DFT results

a-In-Zn-O (cation ratio In:Zn = 1:5), O atom (bonded to 1 In and 3 Zn; 2.90 Å from the defect) at an O vacancy with one H 3.5 Å away (charge -1; as H on metal; the missing O was bonded to 1 In and 3 Zn; the metals nearest to the vacant site are In at 1.6 Å, Zn at 1.9 Å, Zn at 2.6 Å, Zn at 2.6 Å and Zn at 3.0 Å) | r2SCAN (remark: not checked against measurements; a learned potential made the glass; metals trap two of the electrons, and in HSE06 such forms are almost never as stable as charge +1; includes a lasting rearrangement of the glass; without the cell's charged background, about 0.2 eV higher per unit of positive charge; with the core hole its sign may differ) | initial-state O 1s binding-energy shift (relative to its element's mean in the defect-free film): 0.72 eV | initial-state O 1s binding-energy shift (relative to the same atom without the defect): 0.29 eV
amorphous In-Zn oxide (In:Zn = 2:1), O atom (bonded to 3 In and 1 Zn; 3.29 Å from the defect) at an O vacancy holding one H (charge +1; as H on metal; the missing O was bonded to 4 In; nearest metals In at 1.9 Å, In at 2.4 Å, In at 2.4 Å, In at 2.8 Å and Zn at 3.5 Å) | r2SCAN (remark: not checked against measurements; a learned potential made the glass; without the cell's charged background, about 0.2 eV higher per unit of positive charge; with the core hole its sign may differ) | initial-state O 1s binding-energy shift (relative to its element's mean in the defect-free film): -0.29 eV | initial-state O 1s binding-energy shift (relative to the same atom without the defect): -0.06 eV
a-In-Zn-O (cation ratio In:Zn = 5:1), O atom (bonded to 3 In and 1 Zn; 3.66 Å from the defect) at an O vacancy holding one H (charge +1; as H on metal; the missing O was bonded to 2 In and 2 Zn; nearest metals Zn at 1.9 Å, In at 2.2 Å, In at 2.3 Å, Zn at 2.7 Å and In at 3.8 Å) | r2SCAN (remark: not checked against measurements; a learned potential made the glass; without the cell's charged background, about 0.2 eV higher per unit of positive charge; with the core hole its sign may differ) | initial-state O 1s binding-energy shift (relative to its element's mean in the defect-free film): 0.09 eV | initial-state O 1s binding-energy shift (relative to the same atom without the defect): 0.06 eV
a-In-Ga-O (cation ratio In:Ga = 3:1), O atom (bonded to 4 In; 3.76 Å from the defect) at interstitial H (charge +1; as a hydroxyl; nearest metals Ga at 2.5 Å, In at 2.6 Å, In at 2.9 Å, In at 3.0 Å and In at 3.1 Å) | r2SCAN (remark: not checked against measurements; a learned potential made the glass; without the cell's charged background, about 0.2 eV higher per unit of positive charge; with the core hole its sign may differ) | initial-state O 1s binding-energy shift (relative to its element's mean in the defect-free film): -0.09 eV | initial-state O 1s binding-energy shift (relative to the same atom without the defect): 0.03 eV
a-InGaZnO$_4$ model prepared by cooling at 3 K/ps, O atom (neighbours Ga at 1.81 Å (which has 4 O), Zn at 1.88 Å (4 O), In at 2.10 Å (5 O); 3.72 Å from the defect) at an O vacancy with one H 3.6 Å away (charge -1; as H on metal; the missing O was bonded to 2 In and 1 Zn; the metals nearest to the vacant site are Zn at 1.4 Å, Ga at 1.5 Å, In at 2.4 Å, Zn at 2.9 Å and Zn at 3.5 Å) | r2SCAN (remark: not checked against measurements; a learned potential made the glass; metals trap two of the electrons, and in HSE06 such forms are almost never as stable as charge +1; without the cell's charged background, about 0.2 eV higher per unit of positive charge; with the core hole its sign may differ) | initial-state O 1s binding-energy shift (relative to its element's mean in the defect-free film): -0.66 eV | initial-state O 1s binding-energy shift (relative to the same atom without the defect): -1.09 eV
a-In-Zn-O (cation ratio In:Zn = 1:2), O atom (bonded to 1 In and 3 Zn; 3.28 Å from the defect) at an O vacancy with two H 4.1 and 4.2 Å away (charge 0; as two H on metals; the missing O was bonded to 4 In; the metals nearest to the vacant site are In at 2.3 Å, In at 2.6 Å, In at 2.6 Å, In at 2.8 Å and Zn at 3.0 Å) | r2SCAN (remark: not checked against measurements; a learned potential made the glass; with the core hole its sign may differ) | initial-state O 1s binding-energy shift (relative to its element's mean in the defect-free film): 0.32 eV | initial-state O 1s binding-energy shift (relative to the same atom without the defect): 0.00 eV
amorphous In-Ga-Zn-O (In:Ga:Zn = 1:4:1), O atom (bonded to 1 In and 2 Ga; 3.44 Å from the defect) at an O vacancy (charge +2; the missing O was bonded to 2 Ga and 1 Zn; nearest metals Ga at 2.0 Å, Ga at 2.3 Å, Ga at 2.6 Å, Zn at 2.7 Å and In at 3.4 Å) | r2SCAN (remark: not checked against measurements; a learned potential made the glass; includes a lasting rearrangement of the glass; without the cell's charged background, about 0.2 eV higher per unit of positive charge; with the core hole its sign may differ) | initial-state O 1s binding-energy shift (relative to its element's mean in the defect-free film): 0.08 eV | initial-state O 1s binding-energy shift (relative to the same atom without the defect): 0.05 eV
a-Ga-Zn-O (cation ratio Ga:Zn = 5:1), O atom (bonded to 3 Ga; 3.45 Å from the defect) at an O vacancy holding one H (charge +1; as H on metal; the missing O was bonded to 3 Ga; nearest metals Ga at 1.9 Å, Ga at 2.0 Å, Ga at 2.3 Å, Ga at 3.4 Å and Ga at 3.4 Å) | r2SCAN (remark: not checked against measurements; a learned potential made the glass; without the cell's charged background, about 0.2 eV higher per unit of positive charge; with the core hole its sign may differ) | initial-state O 1s binding-energy shift (relative to its element's mean in the defect-free film): -0.20 eV | initial-state O 1s binding-energy shift (relative to the same atom without the defect): 0.05 eV
a-Ga-Zn-O (cation ratio Ga:Zn = 1:1), O atom (bonded to 1 Ga and 3 Zn; to 4 Zn without the defect; 2.78 Å from the defect) at an O vacancy (charge 0; the missing O was bonded to 2 Ga and 2 Zn; nearest metals Ga at 1.2 Å, Ga at 1.6 Å, Zn at 2.4 Å, Zn at 2.4 Å and Zn at 3.4 Å) | r2SCAN (remark: not checked against measurements; a learned potential made the glass; with the core hole its sign may differ) | initial-state O 1s binding-energy shift (relative to its element's mean in the defect-free film): 0.06 eV | initial-state O 1s binding-energy shift (relative to the same atom without the defect): 0.31 eV
amorphous In-Ga-Zn-O (In:Ga:Zn = 5:1:6), O atom (bonded to 2 In and 2 Zn; 2.66 Å from the defect) at an O vacancy with one H 3.7 Å away (charge -1; as H on metal; the missing O was bonded to 2 In and 2 Zn; the metals nearest to the vacant site are Zn at 1.8 Å, In at 2.0 Å, Zn at 2.3 Å, In at 2.7 Å and In at 3.4 Å) | r2SCAN (remark: not checked against measurements; a learned potential made the glass; it may ionize in a larger cell; metals trap two of the electrons, and in HSE06 such forms are almost never as stable as charge +1; without the cell's charged background, about 0.2 eV higher per unit of positive charge; with the core hole its sign may differ) | initial-state O 1s binding-energy shift (relative to its element's mean in the defect-free film): 0.09 eV | initial-state O 1s binding-energy shift (relative to the same atom without the defect): 0.15 eV
a-In-Ga-O (cation ratio In:Ga = 1:1), O atom (bonded to 2 In and 1 Ga; 2.55 Å from the defect) at an O vacancy (charge +2; the missing O was bonded to 1 In and 2 Ga; nearest metals In at 2.2 Å, Ga at 2.4 Å, Ga at 2.8 Å, In at 2.9 Å and In at 3.4 Å) | r2SCAN (remark: not checked against measurements; a learned potential made the glass; includes a lasting rearrangement of the glass; without the cell's charged background, about 0.2 eV higher per unit of positive charge; with the core hole its sign may differ) | initial-state O 1s binding-energy shift (relative to its element's mean in the defect-free film): 0.01 eV | initial-state O 1s binding-energy shift (relative to the same atom without the defect): 0.28 eV
a-In-Ga-O (cation ratio In:Ga = 1:2), O atom (bonded to 2 In and 1 Ga; 2.11 Å from the defect) at an O vacancy (charge +2; the missing O was bonded to 1 In and 2 Ga; nearest metals In at 2.1 Å, Ga at 2.2 Å, Ga at 2.4 Å, Ga at 3.0 Å and Ga at 3.7 Å) | r2SCAN (remark: not checked against measurements; a learned potential made the glass; includes a lasting rearrangement of the glass; without the cell's charged background, about 0.2 eV higher per unit of positive charge; with the core hole its sign may differ) | initial-state O 1s binding-energy shift (relative to its element's mean in the defect-free film): 0.48 eV | initial-state O 1s binding-energy shift (relative to the same atom without the defect): 0.95 eV
amorphous In-Ga-Zn-O (In:Ga:Zn = 2:1:3), O atom (bonded to 2 In and 2 Zn; 3.49 Å from the defect) at interstitial H (charge -1; as a hydroxyl; nearest metals Zn at 2.4 Å, Ga at 2.4 Å, In at 2.6 Å, In at 2.8 Å and Zn at 3.0 Å) | r2SCAN (remark: not checked against measurements; a learned potential made the glass; metals trap two of the electrons, and in HSE06 such forms are almost never as stable as charge +1; without the cell's charged background, about 0.2 eV higher per unit of positive charge; with the core hole its sign may differ) | initial-state O 1s binding-energy shift (relative to its element's mean in the defect-free film): 0.22 eV | initial-state O 1s binding-energy shift (relative to the same atom without the defect): 0.07 eV
amorphous In-Ga-Zn oxide (In:Ga:Zn = 3:2:1), O atom (bonded to 3 Ga; 2.90 Å from the defect) at an O vacancy holding one H (charge -1; as H on metal; the missing O was bonded to 2 In and 2 Ga; nearest metals Ga at 1.6 Å, In at 2.1 Å, Ga at 2.2 Å, In at 2.8 Å and Zn at 3.4 Å) | r2SCAN (remark: not checked against measurements; a learned potential made the glass; it may ionize in a larger cell; metals trap two of the electrons, and in HSE06 such forms are almost never as stable as charge +1; without the cell's charged background, about 0.2 eV higher per unit of positive charge; with the core hole its sign may differ) | initial-state O 1s binding-energy shift (relative to its element's mean in the defect-free film): 0.23 eV | initial-state O 1s binding-energy shift (relative to the same atom without the defect): -0.20 eV
amorphous In-Ga-Zn-O (In:Ga:Zn = 3:1:1), O atom (bonded to 4 In; to 3 In without the defect; 2.61 Å from the defect) at interstitial H (charge -1; as H on metal; nearest metals Ga at 1.8 Å, In at 1.9 Å, Zn at 3.0 Å, In at 3.4 Å and In at 3.4 Å) | r2SCAN (remark: not checked against measurements; a learned potential made the glass; usually not the lowest form at this charge; without the cell's charged background, about 0.2 eV higher per unit of positive charge; with the core hole its sign may differ) | initial-state O 1s binding-energy shift (relative to its element's mean in the defect-free film): -0.33 eV | initial-state O 1s binding-energy shift (relative to the same atom without the defect): -0.30 eV
a-Ga-Zn-O (cation ratio Ga:Zn = 1:2), O atom (bonded to 1 Ga and 2 Zn; 3.57 Å from the defect) at interstitial H (charge +1; as a hydroxyl; nearest metals Zn at 2.4 Å, Zn at 2.5 Å, Zn at 2.6 Å, Zn at 3.2 Å and Zn at 3.2 Å) | r2SCAN (remark: not checked against measurements; a learned potential made the glass; without the cell's charged background, about 0.2 eV higher per unit of positive charge; with the core hole its sign may differ) | initial-state O 1s binding-energy shift (relative to its element's mean in the defect-free film): -0.22 eV | initial-state O 1s binding-energy shift (relative to the same atom without the defect): 0.28 eV
amorphous Ga2O3, O atom (bonded to 3 Ga; 3.83 Å from the defect) at an O vacancy holding two H (charge +2; as one H on metal and a hydroxyl; the missing O was bonded to 3 Ga; nearest metals Ga at 1.8 Å, Ga at 1.9 Å, Ga at 2.3 Å, Ga at 3.0 Å and Ga at 3.7 Å) | r2SCAN (remark: not checked against measurements; a learned potential made the glass; without the cell's charged background, about 0.2 eV higher per unit of positive charge; with the core hole its sign may differ) | initial-state O 1s binding-energy shift (relative to its element's mean in the defect-free film): 0.32 eV | initial-state O 1s binding-energy shift (relative to the same atom without the defect): 0.18 eV
a-In-Ga-O (cation ratio In:Ga = 1:5), O atom (bonded to 1 In and 2 Ga; 3.99 Å from the defect) at an O vacancy holding two H (charge +2; as one H on metal and a hydroxyl; the missing O was bonded to 1 In and 2 Ga; nearest metals Ga at 1.8 Å, Ga at 1.9 Å, In at 2.5 Å, Ga at 3.2 Å and Ga at 3.6 Å) | r2SCAN (remark: not checked against measurements; a learned potential made the glass; without the cell's charged background, about 0.2 eV higher per unit of positive charge; with the core hole its sign may differ) | initial-state O 1s binding-energy shift (relative to its element's mean in the defect-free film): -0.18 eV | initial-state O 1s binding-energy shift (relative to the same atom without the defect): 0.05 eV
amorphous In-Ga-Zn-O (In:Ga:Zn = 1:2:1), O atom (bonded to 2 In and 1 Zn; to 2 In and 2 Ga without the defect; 1.90 Å from the defect) at an O vacancy (charge +2; the missing O was bonded to 1 In and 2 Zn; nearest metals Zn at 2.0 Å, In at 2.0 Å, Zn at 2.1 Å, Ga at 3.5 Å and In at 3.7 Å) | r2SCAN (remark: not checked against measurements; a learned potential made the glass; includes a lasting rearrangement of the glass; without the cell's charged background, about 0.2 eV higher per unit of positive charge; with the core hole its sign may differ) | initial-state O 1s binding-energy shift (relative to its element's mean in the defect-free film): -0.12 eV | initial-state O 1s binding-energy shift (relative to the same atom without the defect): -0.23 eV
a-In-Zn-O (cation ratio In:Zn = 1:1), O atom (neighbours Zn at 2.03 Å (which has 4 O), In at 2.18 Å (4 O), In at 2.42 Å (5 O), In at 2.42 Å (6 O); 2.07 Å from the defect) at an O vacancy (charge +2; the missing O was bonded to 1 In and 2 Zn; nearest metals Zn at 2.0 Å, Zn at 2.1 Å, In at 2.2 Å, Zn at 3.4 Å and Zn at 3.6 Å) | r2SCAN (remark: not checked against measurements; a learned potential made the glass; without the cell's charged background, about 0.2 eV higher per unit of positive charge; with the core hole its sign may differ) | initial-state O 1s binding-energy shift (relative to its element's mean in the defect-free film): 0.56 eV | initial-state O 1s binding-energy shift (relative to the same atom without the defect): 0.91 eV
amorphous In-Ga-Zn oxide (In:Ga:Zn = 2:3:1), O atom (bonded to 4 Ga; 2.53 Å from the defect) at an O vacancy holding one H (charge -1; as H on metal; the missing O was bonded to 1 In, 2 Ga and 1 Zn; nearest metals In at 1.6 Å, Ga at 2.0 Å, Ga at 2.1 Å, Zn at 2.7 Å and Ga at 3.5 Å) | r2SCAN (remark: not checked against measurements; a learned potential made the glass; it may ionize in a larger cell; metals trap two of the electrons, and in HSE06 such forms are almost never as stable as charge +1; without the cell's charged background, about 0.2 eV higher per unit of positive charge; with the core hole its sign may differ) | initial-state O 1s binding-energy shift (relative to its element's mean in the defect-free film): -0.06 eV | initial-state O 1s binding-energy shift (relative to the same atom without the defect): -0.21 eV
amorphous In-Ga-Zn oxide (In:Ga:Zn = 1:3:6), O atom (bonded to 1 Ga and 3 Zn; 3.03 Å from the defect) at interstitial H (charge -1; as H on metal; nearest metals Zn at 1.6 Å, In at 2.2 Å, Zn at 2.6 Å, Ga at 2.7 Å and Ga at 3.1 Å) | r2SCAN (remark: not checked against measurements; a learned potential made the glass; usually not the lowest form at this charge; includes a lasting rearrangement of the glass; without the cell's charged background, about 0.2 eV higher per unit of positive charge; with the core hole its sign may differ) | initial-state O 1s binding-energy shift (relative to its element's mean in the defect-free film): -0.10 eV | initial-state O 1s binding-energy shift (relative to the same atom without the defect): 0.01 eV
amorphous In-Ga-Zn-O (In:Ga:Zn = 10:1:1), O atom (bonded to 3 In and 1 Zn; 2.57 Å from the defect) at interstitial H (charge -1; as H on metal; nearest metals In at 1.9 Å, In at 2.0 Å, Zn at 2.5 Å, In at 3.0 Å and In at 3.6 Å) | r2SCAN (remark: not checked against measurements; a learned potential made the glass; usually not the lowest form at this charge; without the cell's charged background, about 0.2 eV higher per unit of positive charge; with the core hole its sign may differ) | initial-state O 1s binding-energy shift (relative to its element's mean in the defect-free film): -0.20 eV | initial-state O 1s binding-energy shift (relative to the same atom without the defect): -0.25 eV
a-In-Ga-O (cation ratio In:Ga = 2:1), O atom (bonded to 3 In and 1 Ga; 3.41 Å from the defect) at interstitial H (charge +1; as a hydroxyl; nearest metals Ga at 2.3 Å, In at 2.4 Å, Ga at 2.6 Å, In at 3.0 Å and In at 3.4 Å) | r2SCAN (remark: not checked against measurements; a learned potential made the glass; without the cell's charged background, about 0.2 eV higher per unit of positive charge; with the core hole its sign may differ) | initial-state O 1s binding-energy shift (relative to its element's mean in the defect-free film): 0.18 eV | initial-state O 1s binding-energy shift (relative to the same atom without the defect): 0.00 eV
amorphous In-Ga-Zn oxide (In:Ga:Zn = 1:1:2), O atom (bonded to 2 Ga and 1 Zn; 3.97 Å from the defect) at interstitial H (charge +1; as a hydroxyl; nearest metals Zn at 2.3 Å, Zn at 2.4 Å, Ga at 2.8 Å, Zn at 3.1 Å and Ga at 3.2 Å) | r2SCAN (remark: not checked against measurements; a learned potential made the glass; without the cell's charged background, about 0.2 eV higher per unit of positive charge; with the core hole its sign may differ) | initial-state O 1s binding-energy shift (relative to its element's mean in the defect-free film): 0.52 eV | initial-state O 1s binding-energy shift (relative to the same atom without the defect): -0.04 eV